Simulation summary

We ran r2SCAN on CrMnRuSb (space group F-43m, cubic) and found that its Sb 5s electron count per atom (filled states) is 1.5, its mean energy of the filled antimony 5s states measured from the Fermi level is -11.57 eV, its Sb 5p electron count per atom (filled states) is 3.5 and its mean energy of the filled antimony 5p states measured from the Fermi level is -5.43 eV.
We ran r2SCAN on Al2GaP3 (space group Cc, monoclinic) and found that its bulk/shear modulus ratio is 1.68, its speed of sound (longitudinal) is 7.41 km/s, its transverse speed of sound is 4.27 km/s, its mean sound velocity vm is 4.74 km/s, its Debye characteristic temperature is 516 K and its theoretical minimum κL is 1.2 W/(m·K).
When Li2Pd (space group P6/mmm) is calculated with r2SCAN, the width of the hyperbolic frequency range is 0.00 eV and the mean interband ε″ (800–2500 nm) is 9.2.
When Tl2MnF5·H2O (space group Cmcm, orthorhombic) is calculated with r²SCAN+U+rVV10, the mean net atomic charge of Tl from Bader analysis is 0.88 e, the mean net atomic charge of Mn from Bader analysis is 2.03 e, the mean net atomic charge of O from Bader analysis is -1.25 e, the mean net atomic charge of H from Bader analysis is 0.64 e and the mean net atomic charge of F from Bader analysis is -0.76 e.
We ran r²SCAN+rVV10 on C17H12O4 (space group P-1) and found that its formation energy from the elements is -0.2 eV per atom.
When B15BaK7O30Y2 (space group R32, rhombohedral) is calculated with HSE06, the theoretical band-gap energy is 6.2 eV.
We ran r2SCAN on Co2H6PaV (space group R-3m, rhombohedral) and found that its unsigned on-site spin magnetic moment (Pa, w/ SOC) is 0.21 Bohr magnetons, its unsigned on-site spin magnetic moment (V, w/ SOC) is 0.85 Bohr magnetons, its unsigned on-site spin magnetic moment (Co, w/ SOC) is 1.18 Bohr magnetons and its total spin magnetization with SOC is 3.94 μB per formula unit.
We ran r2SCAN on Sr2CaPt4Zn3 (space group P-4m2) and found that its width of the hyperbolic frequency range is 0.00 eV and its mean interband ε″ (800–2500 nm) is 34.
When BaIn2Pt2 (space group P4/nmm, tetragonal) is calculated with r2SCAN, the In 5p electron count per atom (filled states) is 2.1 and the mean energy of the filled indium 5p states measured from the Fermi level is -3.00 eV.
When V12RuGe3 (space group Pmmm) is calculated with r2SCAN, the width of the hyperbolic frequency range is 0.00 eV and the mean interband ε″ (800–2500 nm) is 65.
When C12H10Cl2Cu2N2 (space group P21/c, monoclinic) is calculated with r²SCAN+rVV10, the density-of-states mass md* for holes is 7.1 m₀, the Nv at 300 K is 4.7e+20 per cm³ and the splitting of the top two valence bands is 0.00 eV.
We ran r2SCAN on Ir2ScSi (space group Cmcm, orthorhombic) and found that its Sc 3d electron count per atom (filled states) is 1.9, its mean energy of the filled scandium 3d states measured from the Fermi level is -2.33 eV, its Ir 5d electron count per atom (filled states) is 8.1, its mean energy of the filled iridium 5d states measured from the Fermi level is -3.09 eV, its Si 3p electron count per atom (filled states) is 2.8 and its mean energy of the filled silicon 3p states measured from the Fermi level is -4.75 eV.
When AsGeNi3 (space group Pmmn, orthorhombic) is calculated with r2SCAN, the unscreened free-electron (Drude) plasma energy is 4.47 eV, the minimum unscreened ħω_p over polarizations is 3.74 eV, the first (lowest) plasmon energy is 19.41 eV, the quasi-static Q_LSPR (−ε1/ε2) at 633 nm is 0.21, the solar absorptance αs (opaque) is 42 % and the T_lum (film thickness 10 nm) is 35 %.
When Ni2S3 (space group R-3c, rhombohedral) is calculated with r2SCAN, the second-order elastic constant C11 is 186 GPa, the second-order elastic constant C12 is 75.3 GPa, the second-order elastic constant C13 is 79.9 GPa, the second-order elastic constant C33 is 151 GPa, the second-order elastic constant C44 is 53.5 GPa and the second-order elastic constant C14 is -4.3 GPa.
We ran r²SCAN+rVV10 on AsSbSr4 (space group P4/mmm, tetragonal) and found that its closest Sr–As contact distance is 3.23 Å and its closest Sr–Sb contact distance is 3.35 Å.
We ran r²SCAN+rVV10 on AgNaPRb (space group P21/m, monoclinic) and found that its splitting of the top two valence bands is 0.00 eV.
When Ca2YPd9 (space group P4/mmm) is calculated with r2SCAN, the distance between nearest palladium atoms is 2.88 Å, the closest Y–Pd contact distance is 2.88 Å and the closest Ca–Pd contact distance is 2.89 Å.
We ran r²SCAN+rVV10 on ClFHRb3 (space group P21/m, monoclinic) and found that its electron effective mass m* is 0.62 m₀.
We ran r2SCAN on BaSnSi3O9 (space group P-6c2) and found that its second-order elastic constant C11 is 188 GPa, its second-order elastic constant C12 is 75.5 GPa, its second-order elastic constant C13 is 85.6 GPa, its second-order elastic constant C33 is 202 GPa and its second-order elastic constant C44 is 54.3 GPa.
We ran r²SCAN+U on CoO4Rb3 (space group Imm2, orthorhombic) and found that its closest Co–O contact distance is 1.68 Å and its closest Rb–O contact distance is 2.58 Å.
We ran r²SCAN+rVV10 on C14H10ClP (space group P21) and found that its splitting of the top two valence bands is 0.00 eV.
We ran r²SCAN+U on CaCoLa2O6 (space group P-1, triclinic) and found that its local magnetic moment on Co is 1.01 Bohr magnetons.
We ran r²SCAN+rVV10 on Sb2OF8 (space group C2/m) and found that its V/N is 16 Å³/atom.
When Cs2KO2Pt (space group Pnnm, orthorhombic) is calculated with r²SCAN+rVV10, the electron effective mass m* is 3.90 m₀.